Computed values

Task: estimate the GGA-PBE result for SrCaCd4Sb4 (P-3m1) (remark: doubtful: it includes the strain energy of another functional's geometry).
Answer: energy of mixing from SrCd2Sb2 and CaCd2Sb2 in the P-3m1 structure 1.005 meV/atom